First-principles data

- monoclinic Ga2O3, Li substituting for Ga next to Ti substituting for Ga (LiGa–TiGa), charge 0, spin 1/2, on the Ga site with 4 O at a mean 1.84 Å and the Ga site with 6 O at a mean 2.00 Å, about C1 symmetry, nucleus: Ti with 6 O at 1.75 to 2.21 Å, part of the defect, 4.52 Å from the atom with the most spin: HSE06 hybrid DFT (remark: transition-metal guests' couplings missed their lab check) principal titanium-47 hyperfine parameter closest to zero -0.06 MHz, principal value of A(⁴⁷Ti) with the second-largest magnitude -0.08 MHz, principal titanium-47 hyperfine parameter of greatest magnitude -0.21 MHz, a_iso^core(⁴⁷Ti) -0.01 MHz
- HfZrO4 (Pc), Ti on Hf's site next to Y on Hf's site, polar orthorhombic phase, Hf and Zr in alternate (001) planes, charge 0, spin 1/2, about C1 symmetry, nucleus: Ti with 7 O at 1.87 to 2.35 Å, part of the defect, 2.14 Å from the atom with the most spin: HSE06 hybrid DFT (remark: transition-metal guests' couplings missed their lab check; a lower, rearranged state exists; much of the isotropic part may be the PAW potential's error; the orbital term is left out, and may be large) principal titanium-47 hyperfine parameter closest to zero 2.89 MHz, principal value of A(⁴⁷Ti) with the second-largest magnitude 3.42 MHz, principal titanium-47 hyperfine parameter of greatest magnitude 3.91 MHz, a_iso^core(⁴⁷Ti) -2.10 MHz
- rutile TiO2 (P42/mnm), Ga on Ti's site next to interstitial H, charge -1, spin 1/2, about C1 symmetry, nucleus: Ti with 6 O at 1.95 to 2.04 Å, with the most spin: HSE06 hybrid DFT (remark: hardly checked against measurements for such a metal; much of the isotropic part may be the PAW potential's error; the orbital term is left out, and may be large) principal titanium-47 hyperfine parameter closest to zero 11.4 MHz, principal value of A(⁴⁷Ti) with the second-largest magnitude 21.5 MHz, principal titanium-47 hyperfine parameter of greatest magnitude 56.5 MHz, a_iso^core(⁴⁷Ti) 47.9 MHz
- diamond cubic Si (Fd-3m), interstitial Ti, charge 0, spin 1, about C3v symmetry, nucleus: Ti with 10 Si at 2.43 to 2.78 Å, part of the defect and with the most spin: HSE06 hybrid DFT (remark: transition-metal guests' couplings missed their lab check; the ground state is unsure; much of the isotropic part may be the PAW potential's error; the orbital term is left out, and may be large) principal titanium-47 hyperfine parameter closest to zero 15.4 MHz, principal value of A(⁴⁷Ti) with the second-largest magnitude 15.4 MHz, principal titanium-47 hyperfine parameter of greatest magnitude 20.4 MHz, a_iso^core(⁴⁷Ti) 31.5 MHz